| crystal | system | functional | remark | result |
|---|---|---|---|---|
| amorphous 4:1:1 indium-gallium-zinc oxide | O atom (bonded to 3 In; 2.70 Å from the defect) at an O vacancy holding two H (charge 0; as two H on metals; the missing O was bonded to 3 In; nearest metals In at 2.1 Å, In at 2.2 Å, In at 2.2 Å, In at 3.0 Å and In at 3.4 Å) | HSE06 on r2SCAN geometries | such values missed their lab check; a learned potential made the glass | ¹⁷O C_Q 4.49 MHz |
| amorphous 2:3:1 indium-gallium-zinc oxide | O atom (bonded to 2 In and 2 Zn; 3.99 Å from the defect) at an O vacancy (charge +2; the missing O was bonded to 1 In, 2 Ga and 1 Zn; nearest metals Zn at 2.2 Å, Ga at 2.3 Å, Ga at 2.3 Å, In at 2.5 Å and Ga at 3.3 Å) | r²SCAN | such values missed their lab check; a learned potential made the glass; includes a lasting rearrangement of the glass | ¹⁷O C_Q 0.91 MHz; asymmetry η_Q of the quadrupole coupling tensor 0.56 |
| amorphous 1:1:4 indium-gallium-zinc oxide | O atom (bonded to 2 Ga and 2 Zn; to 2 Ga and 1 Zn without the defect; 3.45 Å from the defect) at an O vacancy holding one H (charge +1; as H on metal; the missing O was bonded to 2 Ga and 2 Zn; nearest metals Ga at 1.8 Å, Ga at 1.9 Å, Zn at 2.5 Å, Zn at 2.7 Å and Zn at 3.3 Å) | r²SCAN | such values missed their lab check; a learned potential made the glass; includes a lasting rearrangement of the glass | ¹⁷O C_Q 3.90 MHz; asymmetry η_Q of the quadrupole coupling tensor 0.82 |
| amorphous In-Ga oxide (In:Ga = 1:5) | O atom (bonded to 1 In and 2 Ga at 1.80 to 2.17 Å), defect-free, quenched sample 4 | r²SCAN | such values missed their lab check; a learned potential made the glass | ¹⁷O C_Q -4.60 MHz; asymmetry η_Q of the quadrupole coupling tensor 0.85 |